DFT results

Task: estimate the HSE06 with spin-orbit coupling result for Ga$_3$AsTeSe$_2$ [Cm, no. 8].
Answer: direct–fundamental bandgap difference ΔE$_g$ in HSE06 with SOC 0.00 eV

Q: What does HSE06 with spin-orbit coupling give for Ca4SbAsO [I4mm]?
A: The direct–fundamental bandgap difference ΔE$_g$ in HSE06 with SOC is 0.24 eV, the valley splitting energy at the top of the valence band with the HSE06 hybrid functional is 0.000 meV, the relative weight of the Rashba component in the HSE06 conduction-band-edge spin texture is 0.00 % and the Rashba contribution to the spin texture at the valence band edge (HSE06) is 0.00 %.

Q: What does HSE06 with spin-orbit coupling give for AsTeSe$_2$ [P1, no. 1]?
A: The direct–fundamental bandgap difference ΔE$_g$ in HSE06 with SOC is 0.14 eV, the valley splitting energy at the top of the valence band with the HSE06 hybrid functional is 0.000 meV and the relative weight of the Rashba component in the HSE06 conduction-band-edge spin texture is 35 %.

Task: estimate the HSE06 with spin-orbit coupling result for TlTeS [P1, no. 1].
Answer: direct–fundamental bandgap difference ΔE$_g$ in HSE06 with SOC 0.04 eV

Q: What does HSE06 with spin-orbit coupling give for LiGe$_2$N$_3$ [Cmc2$_1$, no. 36]?
A: The direct–fundamental bandgap difference ΔE$_g$ in HSE06 with SOC is 0.00 eV, the overall single-axis fraction of the VBM spin texture (HSE06) is 93 %, the valley splitting energy at the top of the valence band with the HSE06 hybrid functional is 0.000 meV, the relative weight of the Rashba component in the HSE06 conduction-band-edge spin texture is 0.00 % and the Rashba contribution to the spin texture at the valence band edge (HSE06) is 75 %.